We ran r2SCAN with semicore states on a Zn atom (bonded to 4 O at 1.96 to 2.03 Å) in low-density non-crystalline InGaZnO4 (mass density 5.53 g/cm³) (no defects, quench #5) (remark: such values missed their lab check; a learned potential made the glass) and found that its nuclear quadrupole coupling constant C_Q of ⁶⁷Zn is 15.0 MHz.